{"compound": "tetragonal Li2MnSnSe4", "space_group": "No. 82", "system": "(001) biaxial strain, ε = -1.5%", "method": "RS-DDH", "net magnetization [μB/atom]": 0.00}